compound  space group  functional  vacuum work function [eV]  expt.
(10-12)-oriented V2AlC MAX phase surface  P63/mmc, no. 194  r²SCAN+rVV10  3.8  -
(321)-oriented Mo surface  Im-3m, no. 229  PBE  4.2  work function = 4.14 eV ((321) face, relative to emitter average, field emission)
(110)-oriented Pa2SbTe surface  Fm-3m, no. 225  r²SCAN+rVV10  3.2  -
(110)-oriented Ti2Os surface  I4/mmm, no. 139  PBE  4.3  -